Calculated properties

## Nb6Ta3CuBa6Rb2O30 (P2/m, monoclinic)
r2SCAN meta-GGA results
net spin moment: 0.0 Bohr magnetons per atom

## ordered Hf0.5Ti2.5N2 (C2/m, monoclinic)
r2SCAN meta-GGA results
net spin moment: 0.0 Bohr magnetons per atom

## Ga2SbSe (P-3m1)
r2SCAN+D4 results
net spin moment: 0.0 Bohr magnetons per atom

## MoPb15O16 (I4mm, tetragonal)
r2SCAN meta-GGA results
remark: the magnetic order is undecided
net spin moment: 0.1 Bohr magnetons per atom

## Ga4In3Cu4Ag4GdSe16 (P-4, tetragonal)
HSEsol results
net spin moment: 0.2 Bohr magnetons per atom

## Sn3HfAu7Mg8Na7Sb2O28 (P1, triclinic)
r2SCAN meta-GGA results
net spin moment: 0.0 Bohr magnetons per atom

## GaNi3B2 (C2/m, monoclinic)
r2SCAN meta-GGA results
net spin moment: 0.0 Bohr magnetons per atom

## CaNaHO (P4/nmm, tetragonal)
r2SCAN+rVV10 results
net spin moment: 0.0 Bohr magnetons per atom

## NbZrSi2SbSe (P4/nmm, tetragonal)
r2SCAN meta-GGA results
net spin moment: 0.0 Bohr magnetons per atom

## In8Se7S5 (Imm2)
r2SCAN+rVV10 results
net spin moment: 0.0 Bohr magnetons per atom

## mullite-type Fe4Bi2O9
HSE06 hybrid DFT results
net spin moment: 0.0 Bohr magnetons per atom

## GaSc3O6 (P21/m, monoclinic)
r2SCAN+rVV10 results
net spin moment: 0.0 Bohr magnetons per atom

## Ga3ZnHf2 (Cmmm, orthorhombic)
r2SCAN meta-GGA results
net spin moment: 0.0 Bohr magnetons per atom

## ordered Ta0.5Nb0.5Au (P4mm, tetragonal)
r2SCAN meta-GGA results
remark: the magnetic order is undecided
net spin moment: 0.0 Bohr magnetons per atom

## AlNbCs4As4 (I222, orthorhombic)
r2SCAN+rVV10 results
net spin moment: 0.0 Bohr magnetons per atom

## MnBrCl (Pmmn, orthorhombic)
r2SCAN+rVV10 results
net spin moment: 0.0 Bohr magnetons per atom